First-principles data

* CH2CCH(ads) on TiN(100) with N/Ti termination: rev-vdW-DF2 shortest bond from adsorbate C to surface Ti 2.27 Å, C-H bond length within the adsorbate 1.09 Å, longest C-C bond length within the adsorbate 1.36 Å
* GaF3(01-12) at its fivefold site, reaction Ga* + 3 F* + 2 PMe3(g) → Ga vacancy + GaF3(PMe3)2(g) at a top Ga atom (originally bonded to 5 F), 2.01 nm² cell: RPBE//r2SCAN+rVV10 (remark: not checked against measurements) overall reaction energy per atom removed 0.55 eV
* Si–Sn bond cleavage in SiH2(OH)-SnH3 (a cluster model of SiGeSn) by HF in aqueous solution, 3 further explicit waters, etchant at 1 mol/L, an alternative to the lowest path found, direct path with no adduct: ωB97M-V/C-PCM//B3LYP-D4 (remark: this method missed its lab check) Gibbs energy barrier at 25 °C (largest rise from the reactants or any minimum reached first) 64.8 kJ/mol
* H-covered Si(001)-2×1, with one Sb atom just under the site, reaction H* + H* → H2(g) (recombinative desorption) at neighbouring atoms of two dimers in one row (Si-H and Si-H), 2.36 nm² cell: rev-vdW-DF2//r2SCAN+rVV10 (remark: not checked against measurements; its electronic state is in doubt) reaction energy (to the separated products) 1.12 eV, reaction energy (to the adsorbed products, before desorption) 1.08 eV, desorption energy of the gaseous product 0.04 eV
* monoclinic ZrO2 (P21/c), Ti-for-Zr substitution (Ti_Zr), in its lowest form at each charge: DD-r2SCAN (remark: not checked against measurements) relaxation volume (charge -2, Fermi level at the valence band top) 4.7 Å³, relaxation volume (charge -2, Fermi level at the conduction band bottom) 4.0 Å³
* an isolated pair of neutral Ir and Pt atoms, lowest electronic state found, spin-unrestricted: scalar-relativistic Hartree-Fock (remark: unlike r2SCAN's) net number of unpaired spins (0.7 Å apart) 3, net number of unpaired spins (1.2 Å apart) 3, net number of unpaired spins (1.3 Å apart) 3, net number of unpaired spins (1.4 Å apart) 3, net number of unpaired spins (1.5 Å apart) 3, net number of unpaired spins (2 Å apart) 5
* zircon-type HfSiO4, P-for-Si substitution (P_Si), charge -2, spin 1/2, about C1 symmetry, nucleus: P with 3 O at 1.66 to 1.80 Å and 1 Si at 2.44 Å, part of the defect and with the most spin: HSE06 hybrid DFT (remark: this charge is never the stable one; the isotropic part lacks core polarization) isotropic ³¹P hyperfine coupling a 1876 MHz, axial ³¹P hyperfine coupling b (A∥ = a + 2b) 188 MHz
* the reaction H2O* + Cl* → HCl* + OH* on Al/Co-terminated CoAl(110): r2SCAN+rVV10//rev-vdW-DF2 (remark: the same calculation in rev-vdW-DF2 missed its lab check; the slab's lower magnetic state isn't used) activation barrier from the separately adsorbed reactants 0.98 eV